Computed values

LaIrRhSnP in P4/nmm, neutral La vacancy, 30-atom cell / OFR2 / DOS near E<sub>F</sub> (about ±0.4 eV): 0.508 states/eV per atom
monoclinic indium aluminum phosphide In<sub>2</sub>AlP<sub>3</sub>(0 1 0) slab in Cm, 12.2 Å film / TASK / ionization energy: 5.68 eV